First-principles data

Calculations on Ga incorporated on the Hg sublattice (GaHg) in ordered Cd₀.₇₅Hg₀.₂₅Te [Amm2] (substitution level 1/4) with r2SCAN yield a unit-cell edge length a of 4.687 angstrom, a b-axis lattice constant of 9.255 angstrom, a lattice parameter c of 13.00 angstrom, an average distance from the impurity site to the 4 nearest atoms of 2.739 angstrom and a relative variation of the volume per atom of -0.201 %.
Calculations on Cu incorporated on the Pd sublattice (CuPd) in HfPtPd₂ [P4/mmm] (doped with 6.25% copper) with r2SCAN yield a unit-cell edge length a of 3.956 angstrom, a lattice parameter c of 4.047 angstrom, an average distance from the impurity site to the 12 nearest atoms of 2.800 angstrom and a relative variation of the volume per atom of -0.248 %.
With r2SCAN, we obtain for BaW₄O₁₂ [Im3̄m] a unit-cell edge length a of 7.722 angstrom.
Calculations on In₄NP₂As [Amm2] with r2SCAN yield a unit-cell edge length a of 4.044 angstrom, a b-axis lattice constant of 8.147 angstrom and a lattice parameter c of 11.46 angstrom.
With HSE06, we obtain for BaCrO₄ [I4₁/a] a unit-cell edge length a of 5.344 angstrom, a lattice parameter c of 13.22 angstrom, a density of 4.458 g/cm3, an average nearest-neighbor distance ⟨d_NN⟩ of 1.825 angstrom and an average nearest-neighbor distance around Ba (CN = 8) of 2.798 angstrom. Experiment gives BaCrO4 (hashemite, Pnma) a density of 4.5 g/cm³.
With r2SCAN, we obtain for Ga₃Al₄N₃As₄ [Imm2] a unit-cell edge length a of 3.633 angstrom, a b-axis lattice constant of 3.660 angstrom and a lattice parameter c of 35.55 angstrom.
With r2SCAN, we obtain for Hf incorporated on the Ta sublattice (HfTa) (site 2 of 2) in TaSi₂C₃ [Cm] (substitution level 1/6) a unit-cell edge length a of 12.01 angstrom, a b-axis lattice constant of 3.187 angstrom, a lattice parameter c of 7.685 angstrom, an average distance from the impurity site to the 4 nearest atoms of 2.121 angstrom and a relative variation of the volume per atom of 0.625 %.
With r2SCAN, we obtain for Sb incorporated on the Se sublattice (SbSe) in Ga₂Se₂Te [I4₁md] (substitution level 1/12) a unit-cell edge length a of 7.345 angstrom, a lattice parameter c of 11.02 angstrom, an average distance from the impurity site to the 3 nearest atoms of 2.639 angstrom and a relative variation of the volume per atom of 1.792 %.
With r2SCAN+D3(BJ), we obtain for 2H-NbS₂ a unit-cell edge length a of 3.331 angstrom and a lattice parameter c of 11.94 angstrom. As measured, NbS2 (P63/mmc) has a = 3.31, c = 11.89 Å (2H).
With r2SCAN, we obtain for Sn incorporated on the Si sublattice (SnSi) in B20 NiSi (substitution level 1/16) a unit-cell edge length a of 4.508 angstrom, an average distance from the impurity site to the 7 nearest atoms of 2.552 angstrom and a relative variation of the volume per atom of 2.920 %.
Calculations on Sn substituting for In (site 1 of 2) in YZnIn6 [P4/mmm] (1 in 24) with r2SCAN yield a unit-cell edge length a of 6.683 angstrom, a lattice parameter c of 4.323 angstrom, an average distance from the impurity site to the 12 nearest atoms of 3.266 angstrom and a relative variation of the volume per atom of 0.130 %.
With r2SCAN, we obtain for Cd incorporated on the In sublattice (CdIn) in ordered Ag₃In₀.₅Al₀.₅ [R3̄] (substitution level 1/4) a unit-cell edge length a of 7.711 angstrom, a lattice parameter c of 8.470 angstrom, an average distance from the impurity site to the 12 nearest atoms of 2.970 angstrom and a relative variation of the volume per atom of -0.423 %.
With r2SCAN, we obtain for Co₃Ni₅ [Pmm2] a unit-cell edge length a of 2.458 angstrom, a b-axis lattice constant of 3.995 angstrom and a lattice parameter c of 8.614 angstrom.
With r2SCAN, we obtain for ordered ScP₀.₅As₀.₅ [R3̄m] a unit-cell edge length a of 3.816 angstrom and a lattice parameter c of 18.69 angstrom.
With r2SCAN, we obtain for Ni incorporated on the Ir sublattice (NiIr) in La₂Ir₃Ga [R3̄m] (substitution level 1/12) a unit-cell edge length a of 5.688 angstrom, a lattice parameter c of 12.25 angstrom, an average distance from the impurity site to the 12 nearest atoms of 2.953 angstrom and a relative variation of the volume per atom of -0.694 %.
With r2SCAN+D3(BJ), we obtain for As substituting for Se in Pt5S8Se2 [P-3m1] (1 in 6) a unit-cell edge length a of 3.590 angstrom, a lattice parameter c of 25.21 angstrom, an average distance from the impurity site to the 3 nearest atoms of 2.443 angstrom and a relative variation of the volume per atom of -1.544 %.
Calculations on Se incorporated on the O sublattice (SeO) in Sc₆Al₂O [Fm3̄m] (substitution level 1/4) with r2SCAN yield a unit-cell edge length a of 8.955 angstrom, an average distance from the impurity site to the 6 nearest atoms of 2.491 angstrom and a relative variation of the volume per atom of 4.351 %.
With r2SCAN, we obtain for C substituting for N (site 7 of 8) in InGa7N8 [Pm] (1 in 16) a unit-cell edge length a of 5.598 angstrom, a b-axis lattice constant of 3.226 angstrom, a lattice parameter c of 10.59 angstrom, an average distance from the impurity site to the 4 nearest atoms of 1.977 angstrom and a relative variation of the volume per atom of 0.701 %.
Calculations on Zn incorporated on the Ta sublattice (ZnTa) (site 2 of 2) in 4Hb-TaS₂ (substitution level 1/12) with r2SCAN+D3(BJ) yield a unit-cell edge length a of 3.356 angstrom, a lattice parameter c of 23.79 angstrom, an average distance from the impurity site to the 6 nearest atoms of 2.563 angstrom and a relative variation of the volume per atom of 0.980 %.
Calculations on vanadium incorporated on the Bi sublattice (3-fold site) in laitakarite (Bi₄Se₃) [R3̄m] (substitution level 1/16) with r2SCAN+D3(BJ) yield a unit-cell edge length a of 4.251 angstrom, a lattice parameter c of 39.82 angstrom, an average distance from the impurity site to the 3 nearest atoms of 2.821 angstrom and a relative variation of the volume per atom of -3.009 %.
With r2SCAN, we obtain for Al incorporated on the Cu sublattice (AlCu) in orthorhombic SrCuO₂ (substitution level 1/8) a unit-cell edge length a of 3.575 angstrom, a b-axis lattice constant of 16.09 angstrom, a lattice parameter c of 3.984 angstrom, an average distance from the impurity site to the 4 nearest atoms of 1.798 angstrom and a relative variation of the volume per atom of 0.548 %.
With r2SCAN, we obtain for Y5Ga3 [C2/m] a unit-cell edge length a of 8.614 angstrom, a b-axis lattice constant of 14.76 angstrom and a lattice parameter c of 6.599 angstrom.
Calculations on Pt substituting for Cr in CrGa2AlO6 [R3] (1 in 4) with r2SCAN yield a unit-cell edge length a of 4.961 angstrom, a lattice parameter c of 13.41 angstrom, an average distance from the impurity site to the 6 nearest atoms of 2.105 angstrom and a relative variation of the volume per atom of 1.663 %.
Calculations on Hf incorporated on the La sublattice (HfLa) in LaYZnAl [F4̄3m] (substitution level 1/8) with r2SCAN yield a unit-cell edge length a of 7.334 angstrom, an average distance from the impurity site to the 8 nearest atoms of 2.943 angstrom and a relative variation of the volume per atom of -2.614 %.
Calculations on a film with its surfaces parallel to the (110) planes of OsAl (ca. 11 Å thick) with PBEsol yield a unit-cell edge length a of 2.995 angstrom, a b-axis lattice constant of 4.235 angstrom, an average nearest-neighbor distance ⟨d_NN⟩ of 2.577 angstrom and a vertical height h between the lowest and highest atoms of 8.626 angstrom.
With PBEsol, we obtain for CrFe4Rh [F-43m] (remark: doubtful) a unit-cell edge length a of 6.509 angstrom.
With r2SCAN, we obtain for Au₂Ag₃ [C2/m] a unit-cell edge length a of 5.056 angstrom, a b-axis lattice constant of 14.50 angstrom, a lattice parameter c of 2.885 angstrom, a density of 13.71 g/cm3, an average nearest-neighbor distance ⟨d_NN⟩ of 2.885 angstrom and an average nearest-neighbor distance around Au (CN = 12) of 2.909 angstrom.
With PBEsol, we obtain for Cr₂GaSe₄ [Fd3̄m] a unit-cell edge length a of 10.53 angstrom.
With r2SCAN, we obtain for B incorporated on the C sublattice (B(C)) in V₄AlC₂P [P6̄m2] (substitution level 1/8) a unit-cell edge length a of 2.986 angstrom, a lattice parameter c of 11.93 angstrom, an average distance from the impurity site to the 6 nearest atoms of 2.076 angstrom and a relative variation of the volume per atom of 0.514 %.
Calculations on RuFeRhGa [F4̄3m] with PBEsol yield a unit-cell edge length a of 5.938 angstrom, a density of 10.46 g/cm3, an average nearest-neighbor distance ⟨d_NN⟩ of 2.571 angstrom and a separation of the closest pair of atoms of 2.571 angstrom.
Calculations on C incorporated on the Si sublattice (CSi) in orthorhombic Cu₂ZnSiS₄ (substitution level 1/4) with r2SCAN yield a unit-cell edge length a of 7.236 angstrom, a b-axis lattice constant of 6.345 angstrom, a lattice parameter c of 6.054 angstrom, an average distance from the impurity site to the 4 nearest atoms of 1.885 angstrom and a relative variation of the volume per atom of -3.033 %.
With r2SCAN, we obtain for Al substituting for Mo in Mo2Ga2C [P63/mmc] (1 in 16) a unit-cell edge length a of 3.037 angstrom, a lattice parameter c of 18.01 angstrom, an average distance from the impurity site to the 3 nearest atoms of 2.124 angstrom and a relative variation of the volume per atom of -0.220 %.